Calculated properties

Cu in place of one Ti atom 0.2 Å below the TiN(100) surface by BEEF-vdW on rescaled rev-vdW-DF2 geometries (remark: the same calculation in rev-vdW-DF2 missed its lab check on pure metals) => E_f(Cu_Ti) with respect to solid Cu and Ti 4.05 eV, energy of the impurity at this site relative to the same kind of site 4.2 Å deep (negative means more stable here) -0.46 eV
hydroxylated monoclinic HfO2(-111), with 2.3 terminal OH, 2.3 bridging OH and 2.3 H2O per nm², one impact of a neutral 50 eV Ar atom, incident along the normal, on a line that passes 1.16 Å from H 0.2 Å above the top and 1.18 Å from O 0.3 Å below the top, slab at 0 K, depths below the host's highest atom, negative above it by r²SCAN molecular dynamics (remark: the total energy wasn't well conserved; one trajectory, not a mean) => ΔE_pot at 28 fs 8.79 eV, ΔE_pot at 34.3 fs 18.79 eV, ΔE_pot at 43.5 fs 28.17 eV, ΔE_pot at 68.4 fs 24.52 eV, ΔE_pot at 108.6 fs 27.74 eV, ΔE_pot at 137.6 fs 22.86 eV
InGaZnO4 [P2/m], Si on Ga's site next to Zn on Ga's site, with its cations ordered, net spin 1 μB at charge +1 and 0 μB at charge 0 by HSE06 => mass-weighted displacement ΔQ between charge states +1 and 0 2.86 amu^½ Å, largest shift in atomic position between the relaxed +1 and 0 charge states 0.15 Å
diamond cubic Si [Fd-3m], Ga on Si's site next to interstitial Mn, charge 0, spin 2, about Cs symmetry, nucleus: Mn with 9 Si at 2.45 to 2.80 Å and 1 Ga at 2.49 Å, part of the defect and with the most spin by PBEsol on HSE06 geometries (remark: not checked against measurements) => nuclear quadrupole coupling constant of ⁵⁵Mn -21.0 MHz
Ni2Al3 [P-3m1], iodine trapped by the aluminum vacancy, the lowest of the inequivalent Al sites, I next to 5 Ni and 6 Al, including the vacancy's formation, I taken from HI with release of H2, removed Al referred to the pure element by RPBE on rescaled r²SCAN geometries (remark: not checked against measurements) => solution energy without ZPE correction 3.48 eV, E_sol incl. r2SCAN ZPE 3.50 eV
pre-reactive complex for the oxidative addition reaction Pt(CH3)2(CO) + H2O → PtH(CH3)2(OH)(CO) in the gas phase, singlet by PBE0-D3(BJ)//ωB97X-D3(BJ) (remark: not checked against measurements) => relative enthalpy ΔH at 298 K (isolated reactants taken as zero) -59.0 kJ mol⁻¹
monoclinic ZrO2 [P21/c], La_Zr–Y_Zr, charge -1, spin 1/2, about C1 symmetry, nucleus: Zr with 7 O at 2.05 to 2.25 Å, 3.07 Å from the atom with the most spin by HSE06 (remark: this charge is never the stable one) => ⁹¹Zr nuclear quadrupole coupling constant (NQCC) -18.2 MHz, EFG asymmetry parameter η 0.38, ∫(ρ↑ − ρ↓) dV over the atom's Voronoi cell -0.005 electrons, s-projected spin magnetization within the atom's PAW sphere -0.001 electrons, d-orbital spin population in the atom's PAW sphere -0.003 electrons
bare (111) face of Cu2O, C atom (in C13H17HfO; bonded to H, 2 C and Hf; one of 8 alike) of reacted Hf(MeCp)2Me(OMe) (split into C13H17HfO (on O) and CH3 (on Cu)), coverage 0.81 per nm² by r²SCAN ΔSCF on r²SCAN+rVV10 geometries (remark: not checked against measurements; another termination may be more stable; the surface is metastable, as it has a lower form; includes a rearrangement of the slab; other products may be lower) => core-level C 1s binding-energy shift (relative to C bonded to H, 2 C and Hf in gaseous Hf(MeCp)2Me(OMe), a mean over 8 such atoms) 0.00 eV, initial-state part of the C 1s shift (relative to C bonded to H, 2 C and Hf in gaseous Hf(MeCp)2Me(OMe), a mean over 8 such atoms) 1.29 eV, final-state (screening) part of the C 1s shift (relative to C bonded to H, 2 C and Hf in gaseous Hf(MeCp)2Me(OMe), a mean over 8 such atoms) -1.29 eV
breaking of the silicon-hydrogen bond in Si(SiH3)(SnH3)(OH)-H (a molecular model of SiGeSn) by the F⁻ ion in water, 3 further explicit waters, etchant at 1 mol/L, associative path by ωB97M-V/C-PCM//B3LYP-D4 (remark: this method missed its lab check; the change with temperature is unreliable) => decadic logarithm of the Eyring–Polanyi rate per bond in s⁻¹ at 80 °C with etchant at 1 mol dm⁻³ -0.6
amorphous mixed oxide of indium, gallium and zinc in the atomic proportions 1:3:6, O atom (bonded to 1 In, 1 Ga and 1 Zn at 1.82 to 2.03 Å), defect-free, quenched sample 7 by r2SCAN (remark: such values missed their lab check; a learned potential made the glass) => NQCC C_Q for ¹⁷O 4.65 MHz, EFG asymmetry parameter η 0.23
amorphous InZnO_x (In/Zn = 1/5), Zn atom (bonded to 4 O at 1.93 to 2.04 Å) (the higher in coupling of 2 such), defect-free, quenched sample 6 by r2SCAN (remark: such values missed their lab check; a learned potential made the glass) => ⁶⁷Zn NQCC (C_Q) 21.2 MHz, EFG asymmetry parameter η 0.62
alpha-GaN, B_Ga–Sn_Ga, charge +1, atom: B with 4 N at 1.63 to 1.69 Å, part of the defect by r2SCAN => ground-state Bader charge of B 2.18 e
rutile GeO2, point defect Pd_Ge by r²SCAN with HSE06 band edges => ZPL energy for hole capture by the -1 charge state 3.27 eV, relaxation energy for hole capture in charge state -1 0.91 eV, mean energy of the phonons coupled to hole capture by a centre of charge -1 88 meV, lower-bound estimate of the Huang–Rhys parameter S for hole trapping in charge state -1 10.3, classical energy barrier for hole capture by multiphonon emission at charge -1 1.54 eV, FWHM at 300 K of the luminescence from hole capture by a centre of charge -1 0.69 eV
α-cristobalite SiO2(101) with 4.9 single silanols per nm², reaction O-Zr(C5H5)(NMe2)2* + O3 → O-Zr(C5H5)(NMe2)(NMeCH2-OOOH)* (oxidant's insertion; following O-H* + ZrCp(NMe2)3 → O-Zr(C5H5)(NMe2)2* + HNMe2; the grafted Zr is bonded to one O of the surface), 1.63 nm² cell by RPBE//r²SCAN+rVV10 (remark: not checked against measurements; a higher saddle may lie on the way; a lower path may exist; an electron probably moves on adsorption; one determinant describes ozone poorly; the surface has already gained unpaired spins) => activation barrier from the adsorbed state -0.12 eV, energetic span δE, max(Ej − Ei) with state j after state i 0.00 eV
reaction Cu(P(CH3)3)(acac)(g) + 11/2 O3(g) → Cu(s) + CH3C(O)CHO(g) + P(CH3)3(g) + 2 CO2(g) + 11/2 O2(g) + 3/2 H2O(g), acac: acetylacetonate by RPBE//rev-vdW-DF2 (remark: this method missed its lab check, putting depositions too far uphill) => reaction energy (electronic) -18.13 eV, Gibbs free energy of reaction at 200 °C and 1 bar partial pressure of each gas -21.31 eV, Gibbs free energy of reaction at 300 °C and 1 bar partial pressure of each gas -21.97 eV, Gibbs free energy of reaction at 400 °C and 1 bar partial pressure of each gas -22.61 eV
amorphous In-Ga oxide (In:Ga = 1:2), In atom (neighbours O at 2.08, 2.10, 2.14, 2.17 and 2.34 Å; nearest metal Ga at 2.98 Å; 2.14 Å from the defect) at an O vacancy (charge +2; the missing O was bonded to 2 In and 1 Ga; nearest metals Ga at 2.0 Å, In at 2.1 Å, In at 2.5 Å, In at 3.0 Å and In at 3.2 Å) by LAK on r²SCAN geometries (remark: such values missed their lab check, which had only other elements; a learned potential made the glass) => ¹¹⁵In quadrupolar coupling constant C_Q 305 MHz, EFG asymmetry parameter η 0.24
Zn_2 on a bare (110)-oriented rutile TiO2 substrate, lowest heaped or upright form by r²SCAN+rVV10 (remark: depends on the slab's thickness) => minimum Zn–Zn distance within the cluster 2.43 Å, nearest-neighbour distance to surface O 2.01 Å, Q_Bader of the cluster 0.89 e, net Hirshfeld spin moment of the cluster 0.7 μ_B, adhesion energy relative to the free cluster frozen in its supported geometry (positive = bound) 1.27 eV
breakdown of RhH(CO)4* into RhH(CO)3* and CO* on an Rh(111) surface carrying a preadsorbed O layer of 7.9 atoms per nm², 1.01 nm² cell by harmonic transition-state theory on rev-vdW-DF2 (remark: this method missed its lab check on clean surfaces' barriers; a ligand is bound by another atom than usual; the layer rearranges into a higher form than its reference, and a lower one may exist; an adsorbed state may be short-lived; it may split as it lands; the search may have missed a lower arrangement of the layer; no saddle, and the path may rise further; may be too fast, as any rise to the separated fragments isn't counted) => log₁₀ of the forward rate constant kf (s⁻¹) at 200 °C 11.2, log₁₀ of the forward rate constant kf (s⁻¹) at 300 °C 11.6, log₁₀ of the forward rate constant kf (s⁻¹) at 400 °C 11.9
freestanding (110)-oriented monoclinic Hf0.5Zr0.5O2 (P21/c) thin film with a thickness of 8 cation layers, Hf and Zr in alternate planes, with 1 NH3 taken up on each face per 38 Å² cell by r²SCAN+rVV10 (remark: not checked against measurements; sensitive to the arrangement of H) => Δd_7,8/d_bulk (cation layers counted from the higher-vacuum-level face) -15.6 %
amorphous SiBCN with 8% H (modelled as Si28B24N54C8H10), reaction B-N + HBr → B-Br + H-N of one molecule with one B-N bond, at one 1.44 Å bond picked as typical, with the attacked B bonded to 2 N and 1 C, and the leaving N to 2 B and 1 Si at angles of 98° and 129° to the bond by PBE0-D3(BJ) on r²SCAN+rVV10 geometries (remark: the glass is a bond-switching model; this glass's gap and easiest reactions may be those of defects; the attacked bond doesn't fully break) => calculated HOMO–LUMO gap of the transition-state cell at Γ 4.37 eV, calculated HOMO–LUMO gap of the product cell at Γ 4.23 eV
adsorbed H atom on the Al-terminated Al3Ta(110) surface precovered with 10.0 C atoms/nm², 1.4 nm² cell by rev-vdW-DF2 (remark: this method missed its lab check on clean surfaces; the surface itself rearranges; the layer rearranges into a lower form than its reference; may include a further rebuilding of the surface) => E_f [reference species: H2(g)] -0.41 eV, coverage-induced change in adsorption energy from the clean surface (positive if weaker) -0.47 eV
In2O3 in the amorphous state, In atom (bonded to 6 O; 3.77 Å from the defect) at interstitial H (charge +1; as a hydroxyl; nearest metals In at 2.5 Å, In at 2.6 Å, In at 2.7 Å, In at 2.8 Å and In at 3.0 Å) by HSE06 on r²SCAN geometries (remark: such values missed their lab check, which had only other elements; a learned potential made the glass) => ¹¹⁵In quadrupolar coupling constant C_Q 145 MHz
anti-aligned MgCl2-on-PtSe2 bilayer under in-plane interlayer translation from the AbC AcB to the AbC BaC registry, sites lettered from the bottom, anions in capitals, strained to a common lattice by r²SCAN+rVV10 (remark: not checked against measurements) => a 3.661 Å, isotropic in-plane strain imposed on the PtSe2 layer -0.70 %, isotropic in-plane strain imposed on the MgCl2 layer 1.35 %, shift in the vacuum electrostatic potential step, Δ(V_above − V_below) -25.7 mV, switchable P_2D (half the absolute change in vertical dipole per area) 0.114 pC/m, work of separation of the AbC BaC stacked bilayer 13.08 meV Å⁻²
zincblende GaAs, O_As–V_As, net spin 0 μB at charge +2 and 1 μB at charge +1, in a metastable form at charge +2 by HSE06 (remark: one charge is never the lowest (negative U); one vibration describes it poorly; such values missed their lab check) => mean number of phonons emitted (Huang–Rhys factor) on relaxing in charge state +2 from the charge +1 geometry 51, accepting-mode phonon energy ħΩ for charge state +2, along the +2/+1 configuration coordinate 10 meV, mean number of phonons emitted (Huang–Rhys factor) on relaxing in charge state +1 from the charge +2 geometry 45, accepting-mode phonon energy ħΩ for charge state +1, along the +2/+1 configuration coordinate 9 meV, PL band width W(0 K) for electron capture by the +2 state 0.12 eV
bcc Ta, point defect He_i, in the lowest form on its migration path by RPBE (remark: the same calculation in PBEsol missed its lab check) => trace of the relaxation volume tensor 6.5 Å3
hafnon (HfSiO4), point defect Ag_Hf by HSE06 => nearest-neighbor Ag-O distance (charge state -2) 2.16 Å, off-center distance of the Ag dopant, charge state -2 0.00 Å, nearest-neighbor Ag-O distance (charge state -3) 2.27 Å, off-center distance of the Ag dopant, charge state -3 0.00 Å
Mo3Al [Pm-3n], Mo vacancy (V_Mo) diffusion, self-diffusion, rich limits set by the pure elements or spontaneous vacancies, ignoring other compounds by optB86b-vdW on r²SCAN geometries (remark: the same calculation in r2SCAN missed its lab check; an upper bound; diffusion in real samples may be far faster) => Q with thermal equilibrium vacancies (Mo-rich limit) 6.56 eV, Q with thermal equilibrium vacancies (Al-rich limit) 6.25 eV
amorphous mixed oxide of indium, gallium and zinc in the atomic proportions 1:4:1, O atom (bonded to 2 Ga and 2 Zn; 3.05 Å from the defect) at an O vacancy holding one H (charge +1; as H on metal; the missing O was bonded to 1 In, 2 Ga and 1 Zn; nearest metals Ga at 1.8 Å, In at 2.3 Å, Ga at 2.8 Å, Zn at 2.9 Å and Zn at 3.2 Å) by HSE06 on r²SCAN geometries (remark: such values missed their lab check; a learned potential made the glass) => NQCC C_Q for ¹⁷O 4.21 MHz
gas-phase insertion Ru(CH3)Cp(CO)2 + SiF2 → Ru(SiF2CH3)Cp(CO)2 by ωB97M-V//ωB97X-D3(BJ) (remark: this method missed its lab check on activation energies; one step's saddle wasn't found in DFT) => H(TS) − ΣH(isolated starting reactants) at 298 K for step 1 of 2 on the singlet path 84.8 kJ mol⁻¹
Re_4 cluster on 1L-MoTe2, lowest form found, unreacted with the surface by PBEsol (remark: the same calculation in r2SCAN+rVV10 missed its lab check; an atom lies within the surface; includes the cost of raising sunken adatoms to the surface; rests on an intact structure that is metastable against reacting with the surface) => energy released per atom when isolated adatoms aggregate into the cluster (positive if exothermic) -0.26 eV, energy required to detach a single atom from the cluster onto the bare surface as an isolated adatom 1.43 eV
homogeneous gas-phase protolytic reaction between MoO(CH3O)Cl3 and CH3OH producing MoO(CH3O)2Cl2 and HCl by transition-state theory with Eckart tunneling on CCSD(T)//ωB97X-D3(BJ) (remark: the same calculation in ωB97M-V missed its lab check on rates; its basis overbinds saddles with such heavy atoms, so the barrier is probably too low) => log10 k at 100 °C (high-pressure limit, k in cm³ molecule⁻¹ s⁻¹) -14.9, log10 k at 200 °C (high-pressure limit, k in cm³ molecule⁻¹ s⁻¹) -14.8, log10 k at 300 °C (high-pressure limit, k in cm³ molecule⁻¹ s⁻¹) -14.7, log10 k at 400 °C (high-pressure limit, k in cm³ molecule⁻¹ s⁻¹) -14.6
IrAl [Pm-3m], vacancy-mediated migration of Na, on Ir's site, paired with a vacancy of Ir by r2SCAN (remark: not checked against measurements; the ideal crystal is unstable in this method) => vacancy–solute binding energy, positive for attraction -0.07 eV